Calculated properties

crystal & space group & functional & electron work function [eV] \\
\hline
Zr4SnB2N2(0001) surface & P-6m2 & r2SCAN meta-GGA & 4.9 \\